Task: estimate the r2SCAN result for the tin titanium selenide SnTiSe$_4$ (P$\bar{4}$2c, #112).
Answer: mass density 4.433 g/cc, avg. NN distance r$_{NN}$ 2.428 Å, unit-cell edge length a 5.841 Å, cell length c 10.59 Å and mean distance d$_{avg}$ of the 4 nearest atoms from the Ti site 2.403 Å

Q: What does r2SCAN give for Ni$_3$Pt$_4$Cu intermetallic (P4/mmm, #123)?
A: The mass density is 16.02 g/cc, the avg. NN distance r$_{NN}$ is 2.615 Å, the unit-cell edge length a is 2.724 Å, the cell length c is 14.26 Å and the mean distance d$_{avg}$ of the 12 nearest atoms from the Ni site is 2.650 Å.